PET-OMAD-S (machine-learned potential) predicts that SiGe (100) (Pmma, #51) (film thickness: 7.9 Å, termination: H) has an E$_{surf}$ with the bulk solid and H$_2$ molecules as reference states of 0.222 J/m². DFT-r2SCAN predicts that SnSi$_3$ (11$\bar{2}$0) (R3m, #160) (film thickness: 10.2 Å, termination: H) has an E$_{surf}$ with the bulk solid and H$_2$ molecules as reference states of 0.094 J/m². DFT-r2SCAN predicts that the (110) surface of C (Fd-3m) (3.8 Å film, hydrogen-capped) has an E$_{surf}$ with the bulk solid and H$_2$ molecules as reference states of -0.792 J/m². rSCAN predicts that diamond cubic silicon (110) (Fd$\bar{3}$m, #227) (film thickness: 5.8 Å, termination: H) has an E$_{surf}$ with the bulk solid and H$_2$ molecules as reference states of 0.112 J/m². DFT-PBEsol predicts that the (11-20) surface of Ge3Si (P3m1) (7.9 Å film, hydrogen-capped) has an E$_{surf}$ with the bulk solid and H$_2$ molecules as reference states of 0.314 J/m². PET-OMat-S (machine-learned potential) predicts that SnGe$_4$Si (010) (Imm2, #44) (film thickness: 6.2 Å, termination: H) has an E$_{surf}$ with the bulk solid and H$_2$ molecules as reference states of 0.232 J/m². PET-OMat-S (machine-learned potential) predicts that diamond-cubic germanium (111) (Fd$\bar{3}$m, #227) (film thickness: 6.5 Å, termination: H) has an E$_{surf}$ with the bulk solid and H$_2$ molecules as reference states of 0.213 J/m². DFT-PBE gives beta-silicon carbide (110) (film thickness: 9.2 Å, termination: H) (remark: doubtful: it includes the strain energy of another functional's geometry) an E$_{surf}$ with the bulk solid and H$_2$ molecules as reference states of -0.073 J/m². DFT-PBEsol predicts that SnGe (10$\bar{1}$0) (P6$_3$mc, #186) (film thickness: 7.5 Å, termination: H) has an E$_{surf}$ with the bulk solid and H$_2$ molecules as reference states of 0.373 J/m². DFT-PBEsol gives zinc-blende SiSn (110) (film thickness: 10.7 Å, termination: H) (remark: doubtful: it includes the strain energy of another functional's geometry) an E$_{surf}$ with the bulk solid and H$_2$ molecules as reference states of 0.301 J/m². PET-OMat-S (machine-learned potential) predicts that SnSi$_2$Ge$_3$ (100) (I$\bar{4}$m2, #119) (film thickness: 6.1 Å, termination: H) has an E$_{surf}$ with the bulk solid and H$_2$ molecules as reference states of 0.181 J/m². PET-OMat-S (machine-learned potential) gives the (11-20) surface of Sn3Ge (P3m1) (9.1 Å film, hydrogen-capped) an E$_{surf}$ with the bulk solid and H$_2$ molecules as reference states of 0.349 J/m².